First-principles data

[DD-PBE0 on HSE06 geometries] monoclinic ZrO2 (space group P21/c), Os on Zr's site, charge +3, spin 1/2, about C1 symmetry, nucleus: Os with 7 O at 1.82 to 2.20 Å, part of the defect and with the most spin (remark: transition-metal guests' couplings missed their lab check; the orbital term is left out, and may be large; the isotropic part lacks core polarization): axial ¹⁸⁹Os hyperfine coupling b (A∥ = a + 2b) = 78.7 MHz
[hybrid DFT (HSE06)] alpha-Al2O3, Os_Al defect, charge -2, spin 1/2, about C1 symmetry, nucleus: Os with 6 O at 2.08 to 2.39 Å, part of the defect and with the most spin (remark: transition-metal guests' couplings missed their lab check; this charge is never the stable one; the orbital term is left out, and may be large; the isotropic part lacks core polarization; in a test radical the isotropic part was over 25% off the all-electron value): axial ¹⁸⁹Os hyperfine coupling b (A∥ = a + 2b) = 51.2 MHz